crystal, case, method, remark, result
an isolated pair of neutral Fe atoms, "lowest electronic state found, head-on collision, by centre-of-mass energy", scalar-relativistic PBE0, not checked against measurements, distance of closest approach r_0 at E = 1000 eV 0.514 Å; distance of closest approach r_0 at E = 3000 eV 0.3597 Å
an isolated pair of neutral Cd and Pt atoms, "lowest electronic state found, head-on collision, by centre-of-mass energy", scalar-relativistic Hartree-Fock, not checked against measurements, distance of closest approach r_0 at E = 300 eV 0.998 Å; distance of closest approach r_0 at E = 1000 eV 0.749 Å; distance of closest approach r_0 at E = 3000 eV 0.552 Å
isolated system of one neutral iron atom and one neutral lutetium atom, "lowest electronic state found, head-on collision, vs. center-of-mass energy", scalar-relativistic PBE0, not checked against measurements, distance of closest approach r_0 at E = 1 eV 1.770 Å; distance of closest approach r_0 at E = 3 eV 1.644 Å; distance of closest approach r_0 at E = 10 eV 1.448 Å; distance of closest approach r_0 at E = 30 eV 1.255 Å; distance of closest approach r_0 at E = 100 eV 1.031 Å; distance of closest approach r_0 at E = 300 eV 0.831 Å
isolated system of one neutral boron atom and one neutral vanadium atom, "lowest electronic state found, head-on collision, vs. center-of-mass energy", scalar-relativistic PBE0, not checked against measurements, distance of closest approach r_0 at E = 1 eV 1.370 Å; distance of closest approach r_0 at E = 3 eV 1.270 Å; distance of closest approach r_0 at E = 10 eV 1.093 Å; distance of closest approach r_0 at E = 30 eV 0.903 Å; distance of closest approach r_0 at E = 100 eV 0.692 Å; distance of closest approach r_0 at E = 300 eV 0.4963 Å
isolated system of one neutral ruthenium atom and one neutral iodine atom, "lowest electronic state found, head-on collision, vs. center-of-mass energy", scalar-relativistic PBE0, not checked against measurements, distance of closest approach r_0 at E = 1000 eV 0.715 Å; distance of closest approach r_0 at E = 3000 eV 0.515 Å
system of two uncharged Ar atoms in free space, "lowest electronic state found, head-on collision, vs. center-of-mass energy", scalar-relativistic ωB97M-V, the same calculation in r2SCAN missed its lab check on noble gases' repulsion below 80 eV, distance of closest approach r_0 at E = 1 eV 2.430 Å; distance of closest approach r_0 at E = 3 eV 2.121 Å; distance of closest approach r_0 at E = 10 eV 1.751 Å; distance of closest approach r_0 at E = 30 eV 1.373 Å; distance of closest approach r_0 at E = 100 eV 0.988 Å; distance of closest approach r_0 at E = 300 eV 0.719 Å
an isolated pair of neutral Mo and Ru atoms, "lowest electronic state found, head-on collision, by centre-of-mass energy", scalar-relativistic MP2, "not checked against measurements; less sure, as one determinant describes the pair poorly", distance of closest approach r_0 at E = 100 eV 1.108 Å
isolated system of one neutral calcium atom and one neutral bismuth atom, "lowest electronic state found, head-on collision, vs. center-of-mass energy", scalar-relativistic LDA, not checked against measurements, distance of closest approach r_0 at E = 300 eV 0.900 Å; distance of closest approach r_0 at E = 1000 eV 0.647 Å; distance of closest approach r_0 at E = 3000 eV 0.4555 Å
isolated system of one neutral chromium atom and one neutral xenon atom, "lowest electronic state found, head-on collision, vs. center-of-mass energy", scalar-relativistic Hartree-Fock, not checked against measurements, distance of closest approach r_0 at E = 1 eV 2.576 Å; distance of closest approach r_0 at E = 3 eV 2.187 Å; distance of closest approach r_0 at E = 10 eV 1.821 Å; distance of closest approach r_0 at E = 30 eV 1.498 Å; distance of closest approach r_0 at E = 100 eV 1.159 Å; distance of closest approach r_0 at E = 300 eV 0.883 Å
isolated system of one neutral yttrium atom and one neutral thallium atom, "lowest electronic state found, head-on collision, vs. center-of-mass energy", scalar-relativistic ωB97M-V, not checked against measurements, distance of closest approach r_0 at E = 300 eV 0.983 Å; distance of closest approach r_0 at E = 1000 eV 0.733 Å; distance of closest approach r_0 at E = 3000 eV 0.532 Å
isolated system of one neutral fluorine atom and one neutral argon atom, "lowest electronic state found, head-on collision, vs. center-of-mass energy", scalar-relativistic MP2, not checked against measurements, distance of closest approach r_0 at E = 1 eV 1.875 Å; distance of closest approach r_0 at E = 3 eV 1.580 Å; distance of closest approach r_0 at E = 10 eV 1.269 Å; distance of closest approach r_0 at E = 30 eV 1.002 Å; distance of closest approach r_0 at E = 100 eV 0.765 Å; distance of closest approach r_0 at E = 300 eV 0.571 Å
isolated system of one neutral selenium atom and one neutral rhenium atom, "lowest electronic state found, head-on collision, vs. center-of-mass energy", scalar-relativistic MP2, "not checked against measurements; lacks spin-orbit coupling, which matters here", distance of closest approach r_0 at E = 1 eV 1.805 Å; distance of closest approach r_0 at E = 3 eV 1.734 Å; distance of closest approach r_0 at E = 10 eV 1.594 Å; distance of closest approach r_0 at E = 30 eV 1.405 Å; distance of closest approach r_0 at E = 100 eV 1.152 Å; distance of closest approach r_0 at E = 300 eV 0.913 Å
isolated system of one neutral copper atom and one neutral zirconium atom, "lowest electronic state found, head-on collision, vs. center-of-mass energy", scalar-relativistic Hartree-Fock, not checked against measurements, distance of closest approach r_0 at E = 3 eV 1.951 Å; distance of closest approach r_0 at E = 10 eV 1.586 Å; distance of closest approach r_0 at E = 30 eV 1.305 Å; distance of closest approach r_0 at E = 100 eV 1.032 Å; distance of closest approach r_0 at E = 300 eV 0.808 Å; distance of closest approach r_0 at E = 1000 eV 0.604 Å
isolated system of one neutral beryllium atom and one neutral molybdenum atom, "lowest electronic state found, head-on collision, vs. center-of-mass energy", scalar-relativistic CCSD(T), not checked against measurements, distance of closest approach r_0 at E = 1 eV 1.834 Å; distance of closest approach r_0 at E = 3 eV 1.604 Å; distance of closest approach r_0 at E = 10 eV 1.282 Å; distance of closest approach r_0 at E = 30 eV 1.016 Å; distance of closest approach r_0 at E = 100 eV 0.764 Å; distance of closest approach r_0 at E = 300 eV 0.544 Å
an isolated pair of neutral Ru and W atoms, "lowest electronic state found, head-on collision, by centre-of-mass energy", scalar-relativistic LDA, "not checked against measurements; lacks spin-orbit coupling, which matters here", distance of closest approach r_0 at E = 1 eV 1.592 Å; distance of closest approach r_0 at E = 3 eV 1.559 Å; distance of closest approach r_0 at E = 10 eV 1.477 Å; distance of closest approach r_0 at E = 30 eV 1.344 Å; distance of closest approach r_0 at E = 100 eV 1.144 Å
isolated system of one neutral sulfur atom and one neutral bismuth atom, "lowest electronic state found, head-on collision, vs. center-of-mass energy", scalar-relativistic PBE0, not checked against measurements, distance of closest approach r_0 at E = 300 eV 0.863 Å; distance of closest approach r_0 at E = 1000 eV 0.619 Å; distance of closest approach r_0 at E = 3000 eV 0.4301 Å
isolated system of one neutral argon atom and one neutral antimony atom, "lowest electronic state found, head-on collision, vs. center-of-mass energy", scalar-relativistic PBE0, not checked against measurements, distance of closest approach r_0 at E = 1 eV 2.644 Å; distance of closest approach r_0 at E = 3 eV 2.157 Å; distance of closest approach r_0 at E = 10 eV 1.756 Å; distance of closest approach r_0 at E = 30 eV 1.454 Å; distance of closest approach r_0 at E = 100 eV 1.129 Å; distance of closest approach r_0 at E = 300 eV 0.843 Å
an isolated pair of neutral C and Rh atoms, "lowest electronic state found, head-on collision, by centre-of-mass energy", scalar-relativistic CCSD(T), not checked against measurements, distance of closest approach r_0 at E = 1000 eV 0.4053 Å; distance of closest approach r_0 at E = 3000 eV 0.2617 Å
isolated system of one neutral beryllium atom and one neutral iron atom, "lowest electronic state found, head-on collision, vs. center-of-mass energy", scalar-relativistic MP2, not checked against measurements, distance of closest approach r_0 at E = 10 eV 1.103 Å; distance of closest approach r_0 at E = 30 eV 0.871 Å; distance of closest approach r_0 at E = 100 eV 0.653 Å; distance of closest approach r_0 at E = 300 eV 0.4607 Å; distance of closest approach r_0 at E = 1000 eV 0.2882 Å; distance of closest approach r_0 at E = 3000 eV 0.1729 Å
isolated system of one neutral beryllium atom and one neutral gallium atom, "lowest electronic state found, head-on collision, vs. center-of-mass energy", scalar-relativistic CCSD(T), not checked against measurements, distance of closest approach r_0 at E = 1000 eV 0.3023 Å; distance of closest approach r_0 at E = 3000 eV 0.1834 Å
isolated system of one neutral yttrium atom and one neutral iodine atom, "lowest electronic state found, head-on collision, vs. center-of-mass energy", scalar-relativistic MP2, "not checked against measurements; less sure, as one determinant describes the pair poorly", distance of closest approach r_0 at E = 100 eV 1.261 Å
an isolated pair of neutral H and Ga atoms, "lowest electronic state found, head-on collision, by centre-of-mass energy", scalar-relativistic PBE0, not checked against measurements, distance of closest approach r_0 at E = 1 eV 1.099 Å; distance of closest approach r_0 at E = 3 eV 1.020 Å; distance of closest approach r_0 at E = 10 eV 0.859 Å; distance of closest approach r_0 at E = 30 eV 0.657 Å; distance of closest approach r_0 at E = 100 eV 0.4356 Å; distance of closest approach r_0 at E = 300 eV 0.2862 Å
an isolated pair of neutral F atoms, "lowest electronic state found, head-on collision, by centre-of-mass energy", scalar-relativistic MP2, "not checked against measurements; less sure, as one determinant describes the pair poorly", distance of closest approach r_0 at E = 300 eV 0.4479 Å
isolated system of one neutral cobalt atom and one neutral strontium atom, "lowest electronic state found, head-on collision, vs. center-of-mass energy", scalar-relativistic PBE0, not checked against measurements, distance of closest approach r_0 at E = 1 eV 1.914 Å; distance of closest approach r_0 at E = 3 eV 1.706 Å; distance of closest approach r_0 at E = 10 eV 1.458 Å; distance of closest approach r_0 at E = 30 eV 1.246 Å; distance of closest approach r_0 at E = 100 eV 1.004 Å; distance of closest approach r_0 at E = 300 eV 0.799 Å
isolated system of one neutral zirconium atom and one neutral antimony atom, "lowest electronic state found, head-on collision, vs. center-of-mass energy", scalar-relativistic LDA, not checked against measurements, distance of closest approach r_0 at E = 1000 eV 0.700 Å; distance of closest approach r_0 at E = 3000 eV 0.4959 Å
an isolated pair of neutral Li and Cs atoms, "lowest electronic state found, head-on collision, by centre-of-mass energy", scalar-relativistic LDA, not checked against measurements, distance of closest approach r_0 at E = 1000 eV 0.344 Å; distance of closest approach r_0 at E = 3000 eV 0.2092 Å
isolated system of one neutral strontium atom and one neutral lutetium atom, "lowest electronic state found, head-on collision, vs. center-of-mass energy", scalar-relativistic LDA, not checked against measurements, distance of closest approach r_0 at E = 1000 eV 0.686 Å; distance of closest approach r_0 at E = 3000 eV 0.508 Å
isolated system of one neutral argon atom and one neutral palladium atom, "lowest electronic state found, head-on collision, vs. center-of-mass energy", scalar-relativistic MP2, not checked against measurements, distance of closest approach r_0 at E = 1000 eV 0.572 Å; distance of closest approach r_0 at E = 3000 eV 0.390 Å
isolated system of one neutral krypton atom and one neutral thallium atom, "lowest electronic state found, head-on collision, vs. center-of-mass energy", scalar-relativistic Hartree-Fock, "not checked against measurements; lacks spin-orbit coupling, which matters here", distance of closest approach r_0 at E = 1 eV 2.685 Å; distance of closest approach r_0 at E = 3 eV 2.307 Å; distance of closest approach r_0 at E = 10 eV 1.909 Å; distance of closest approach r_0 at E = 30 eV 1.572 Å; distance of closest approach r_0 at E = 100 eV 1.237 Å
isolated system of one neutral lithium atom and one neutral gold atom, "lowest electronic state found, head-on collision, vs. center-of-mass energy", scalar-relativistic r2SCAN, not checked against measurements, distance of closest approach r_0 at E = 1 eV 1.521 Å; distance of closest approach r_0 at E = 3 eV 1.426 Å; distance of closest approach r_0 at E = 10 eV 1.238 Å; distance of closest approach r_0 at E = 30 eV 1.014 Å; distance of closest approach r_0 at E = 100 eV 0.757 Å; distance of closest approach r_0 at E = 300 eV 0.545 Å
isolated system of one neutral oxygen atom and one neutral antimony atom, "lowest electronic state found, head-on collision, vs. center-of-mass energy", scalar-relativistic CCSD(T), not checked against measurements, distance of closest approach r_0 at E = 1 eV 1.454 Å; distance of closest approach r_0 at E = 3 eV 1.409 Å; distance of closest approach r_0 at E = 10 eV 1.304 Å; distance of closest approach r_0 at E = 30 eV 1.149 Å; distance of closest approach r_0 at E = 100 eV 0.919 Å; distance of closest approach r_0 at E = 300 eV 0.685 Å
isolated system of one neutral vanadium atom and one neutral xenon atom, "lowest electronic state found, head-on collision, vs. center-of-mass energy", scalar-relativistic LDA, not checked against measurements, distance of closest approach r_0 at E = 1000 eV 0.615 Å; distance of closest approach r_0 at E = 3000 eV 0.4346 Å